DFT results

With DFT-r2SCAN, we obtain for a-SiO$_{2}$/largely crystalline HfO$_{2}$ with a mixed CeO_x–GdO_x layer (50% Ce, 50% Gd) (remark: a learned potential made the glass) a V$_{th}$ shift of -0.372 V, an added stack thickness Δt of 2.835 Å and a formation energy E$_{f}$ per cation (crystalline oxide reference) of 0.133 eV. With DFT-r2SCAN, we obtain for amorphous SiO2/largely crystalline HfO2 with an oxide layer of 75% Sm and 25% Ga (remark: a learned potential made the glass) a V$_{th}$ shift of -0.354 V, an added stack thickness Δt of 2.627 Å and a formation energy E$_{f}$ per cation (crystalline oxide reference) of -0.122 eV. With DFT-r2SCAN, we obtain for a-SiO$_{2}$/largely crystalline HfO$_{2}$ with a mixed LiO_x–NbO_x layer (50% Li, 50% Nb) (remark: a learned potential made the glass) a V$_{th}$ shift of -0.575 V, an added stack thickness Δt of 2.136 Å and a formation energy E$_{f}$ per cation (crystalline oxide reference) of -0.402 eV. With DFT-r2SCAN, we obtain for amorphous SiO2/largely crystalline HfO2 with an oxide layer of 75% Ba and 25% V (remark: a learned potential made the glass) a V$_{th}$ shift of -1.229 V, an added stack thickness Δt of 3.204 Å and a formation energy E$_{f}$ per cation (crystalline oxide reference) of -1.450 eV. With DFT-r2SCAN, we obtain for a-SiO$_{2}$/largely crystalline HfO$_{2}$ with a mixed SnO_x–MgO_x layer (75% Sn, 25% Mg) (remark: a learned potential made the glass) a V$_{th}$ shift of -0.098 V, an added stack thickness Δt of 2.433 Å and a formation energy E$_{f}$ per cation (crystalline oxide reference) of 0.625 eV. With DFT-r2SCAN, we obtain for amorphous SiO2/largely crystalline HfO2 with an oxide layer of 50% Ce and 50% In (remark: a learned potential made the glass) a V$_{th}$ shift of -0.339 V, an added stack thickness Δt of 2.677 Å and a formation energy E$_{f}$ per cation (crystalline oxide reference) of 0.517 eV. With DFT-r2SCAN, we obtain for a-SiO$_{2}$/largely crystalline HfO$_{2}$ with a mixed CsO_x–TlO_x layer (50% Cs, 50% Tl) (remark: a learned potential made the glass) a V$_{th}$ shift of -1.722 V, an added stack thickness Δt of 3.370 Å and a formation energy E$_{f}$ per cation (crystalline oxide reference) of -1.212 eV. Calculations on a-SiO$_{2}$/largely crystalline HfO$_{2}$ with a mixed MgO_x–YO_x layer (75% Mg, 25% Y) with DFT-r2SCAN (remark: a learned potential made the glass) yield a V$_{th}$ shift of -0.300 V, an added stack thickness Δt of 1.721 Å and a formation energy E$_{f}$ per cation (crystalline oxide reference) of 0.034 eV. With DFT-r2SCAN, we obtain for amorphous SiO2/largely crystalline HfO2 with an oxide layer of 75% Sc and 25% Al (remark: a learned potential made the glass) a V$_{th}$ shift of -0.063 V, an added stack thickness Δt of 2.084 Å and a formation energy E$_{f}$ per cation (crystalline oxide reference) of 0.279 eV. Calculations on SiO$_{2}$(amorphous)/HfO$_{2}$(largely crystalline) with a layer of YO_x with DFT-r2SCAN (remark: a learned potential made the glass) yield a V$_{th}$ shift of -0.468 V, an added stack thickness Δt of 2.574 Å and a formation energy E$_{f}$ per cation (crystalline oxide reference) of -0.048 eV. With DFT-r2SCAN, we obtain for a-SiO$_{2}$/largely crystalline HfO$_{2}$ with a mixed LaO_x–LiO_x layer (75% La, 25% Li) (remark: a learned potential made the glass) a V$_{th}$ shift of -0.738 V, an added stack thickness Δt of 2.410 Å and a formation energy E$_{f}$ per cation (crystalline oxide reference) of -0.612 eV. With DFT-r2SCAN, we obtain for amorphous SiO$_{2}$/predominantly crystalline HfO$_{2}$ with an oxide layer of scandium at 10.9×10¹⁴ cations/cm² (remark: a learned potential made the glass; this method failed its lab check) a V$_{th}$ shift of -0.152 V, an added stack thickness Δt of 3.130 Å and a formation energy E$_{f}$ per cation (crystalline oxide reference) of 0.190 eV.